Simulation summary

Calculations on the reaction O(surface) + H2S(g) → S(surface) + H2O(g) on initially bare rutile GeO2(110), after replacing 8.4 O per nm² by S (1.07 nm² surface cell) with HSE06//r2SCAN+rVV10 (remark: not checked against measurements; a rebuilt layer, which a real surface needn't reach; sensitive to the slab's thickness) yield a mean reaction energy (from zero up to this coverage) of 0.12 eV and a mean reaction energy (from 5.6 per nm² up to this coverage) of 0.34 eV.
Calculations on an Ir atom occupying a Si lattice site (Ir_{Si}) in 4H-silicon carbide (4H polytype, charge -2, spin 3/2, on the hexagonal site of Si, about C3v symmetry, nucleus: C with 4 Si at 1.88 to 1.90 Å, 4.77 Å from the atom with the most spin, mean of 3 alike) with r2SCAN on HSE06 geometries yield a net spin on the atom (in its Voronoi cell) of 0.022 electrons.
Calculations on the Zn interstitial (Znᵢ) in β-silicon nitride (charge state q = 0) with r2SCAN + T-matrix (remark: not checked against measurements; this method makes the pure crystal's conductivity far too high; rough, as an atom is too loosely held to be harmonic) yield a lowest resonant phonon-scattering frequency (sharp or broad, from the scattering phase shifts) of 0.92 THz.
Calculations on an Y–F defect pair (Y_{Hf}–F_{O}) in monoclinic hafnium oxide [P2₁/c, no. 14] (charge +1, spin 1/2, on the O site with 3 Hf at a mean 2.08 Å, about C1 symmetry, nucleus: O with 3 Hf at 2.04 to 2.16 Å, 2.83 Å from the atom with the most spin) with DD-PBE0 on HSE06 geometries yield an isotropic ¹⁷O hyperfine coupling a of -6.07 MHz, an axial ¹⁷O hyperfine coupling b (A∥ = a + 2b) of -7.03 MHz and a net spin on the atom (in its Voronoi cell) of 0.040 electrons.
With HSE06-D3(BJ)//r2SCAN+rVV10, we obtain for the reaction Sc(CF3COO)2* + F* + CF3COOH(g) → Sc(CF3COO)3* + HF(g) at a top Sc atom (originally bonded to 5 F) on ScF₃(100) at its fivefold site (1.62 nm² surface cell) (remark: not checked against measurements; a state may be metastable; includes a rearrangement of the surface) a reaction energy of the ligand's uptake of 0.14 eV.
Calculations on O trapped at a vacancy of Ti in Ti2AlN [P63/mmc] (O next to 3 Al and 1 Ti) with r²SCAN (remark: not checked against measurements) yield a binding energy of interstitial O to the vacancy (positive if they attract, without zero-point energy) of 0.20 eV and a binding energy of interstitial O to the vacancy (positive if they attract, with zero-point energy) of 0.19 eV.
Calculations on a Ga atom (with a share of the trapped electrons; neighbours O at 1.87, 1.88 and 1.91 Å; nearest metal Ga at 2.70 Å; 1.58 Å from the defect) at an O vacancy (charge 0; the missing O was bonded to 1 In and 2 Ga; nearest metals Ga at 1.5 Å, Ga at 1.6 Å, In at 2.3 Å, Zn at 2.9 Å and Zn at 2.9 Å) in amorphous In-Ga-Zn oxide (In:Ga:Zn = 1:2:1) with LAK on r2SCAN geometries (remark: such values missed their lab check; a learned potential made the glass; the sign means little, as η is near 1) yield a quadrupole coupling C_Q of ⁷¹Ga of -7.9 MHz and a field-gradient asymmetry η of 0.77.
Calculations on an In atom (neighbours O at 2.15, 2.18, 2.21, 2.23, 2.24 and 2.29 Å; nearest metal Zn at 3.14 Å; 2.35 Å from the defect) at interstitial H (charge +1; as a hydroxyl; nearest metals In at 2.4 Å, Zn at 2.5 Å, Zn at 2.6 Å, In at 2.6 Å and In at 2.6 Å) in amorphous phase of In-Ga-Zn-O with 3:1:1 cation stoichiometry with r²SCAN (remark: such values missed their lab check, which had only other elements; a learned potential made the glass) yield a quadrupole coupling C_Q of ¹¹⁵In of 181 MHz and a field-gradient asymmetry η of 0.17.